Calculated properties

Within r2SCAN, the (010) face of orthorhombic Ba2Pt2Cu intermetallic [Cmce] is found to have a work function Φ of 2.29 eV.
Within r2SCAN, rhombohedral PdGe2Te3Se(0001) [R-3m] is found to have a work function Φ of 5.48 eV.
CsCl-type YAu(100) was studied in PBE, where its work function Φ equals 4.12 eV.
The (10-12) face of hexagonal CePdP (cerium palladium phosphide) [P6_3/mmc] was studied in r²SCAN+rVV10, where its work function Φ equals 3.06 eV.
The (001) face of orthorhombic RuIr intermetallic [Pmma] was studied in r2SCAN, where its work function Φ equals 5.35 eV.
The (001) face of tetragonal Li2PdH2 (lithium palladium hydride) [I4/mmm] was studied in r2SCAN, where its work function Φ equals 2.01 eV.
Within r²SCAN+rVV10, the (001) face of tetragonal Na2Mg2Hf6Tc5 intermetallic [I4/mmm] is found to have a work function Φ of 2.92 eV.
trigonal CuSb2Se4(0001) [P-3m1] was studied in PBE, where its work function Φ equals 5.13 eV.